First-principles data

Compound; Space group; Theory; Theoretical band gap [eV]; experiment
NbPS; Immm; r²SCAN; 0.00; band gap = 0 eV (a metal, no gap)
TlAl3P2S2; Amm2; HSE06; 1.88; -